Computed values

rev-vdW-DF2//r2SCAN+rVV10 predicts that the reaction NH2(g) + H* → NH3(g) (abstraction by a radical) at a surface Ga atom on GaN (0001) face covered with adsorbed hydrogen (75% H coverage of the top-layer atoms, lateral cell area 1.05 nm²) (remark: not checked against measurements) has an adsorption energy before reaction (negative if bound) of -1.74 eV, a reaction energy ΔE, separated reactants → separated products of -1.44 eV, an E_rxn with the gaseous product still adsorbed, relative to the separated reactants of -3.17 eV and a desorption energy E_des (gaseous product) of 1.73 eV.

r2SCAN+rVV10 gives the reaction HfCl4 → HfCl3* + Cl* (dissociative adsorption) on bare α-quartz SiO2(0001), closed by siloxane bridges (1.44 nm² cell) (remark: not checked against measurements) an adsorption energy before reaction (negative if bound) of -0.39 eV and a ΔE_rxn from the separated reactants to the product, at the most favourable site found of 3.00 eV.

RPBE//r2SCAN+rVV10 predicts that the ligand transfer F* + SiCl(CH3)3 → Cl* + SiF(CH3)3, which hands Cl to a top Zr atom (originally bonded to 6 F) on β-ZrF4(100) surface (A = 1.54 nm² per surface cell) (remark: not checked against measurements) has an adsorption energy before reaction (negative if bound) of 0.28 eV, an overall reaction energy, separated reactants to separated products of 0.05 eV, an energy change from the separated reactants to the products as adsorbed, desorption not included of 0.41 eV and a desorption energy of the product molecule of -0.37 eV.

ωB97M-V//r2SCAN+rVV10 predicts that the etch step *HfCl2 + HCl(g) → *HfCl2-Cl + H (on 1 O) (HCl splitting its H-Cl bond) on chlorinated monoclinic HfO2(-111), with 2.3 terminal Cl and 6.9 bridging Cl per nm² (at a site where one Hf atom starts bonded to O at 1.98, O at 2.03, O at 2.06, O at 2.17, O at 2.31, Cl at 2.42, Cl at 2.73 Å, 1.31 nm² cell) (remark: not checked against measurements; includes the strain of a crowded layer) has an adsorption energy before reaction (negative if bound) of -0.28 eV and an energy of reaction, separated reactants to product of 1.80 eV.